Calculated properties

With LDA on r2SCAN+rVV10 geometries, we obtain for a substrate-free ZrO2 film 8 cation layers thick, cut parallel to the (100) plane of the tetragonal P42/nmc crystal (indexed on a 3.6 × 3.6 × 5.2 Å cell, with 1 NH3 taken up on each face per 37 Å² cell) (remark: not checked against measurements; it may have no barrier to the lower form; rough, as the bare film leaves this phase; only metastable) an energy change from the bare film (per NH3 taken up, negative if favorable) of -1.045 eV.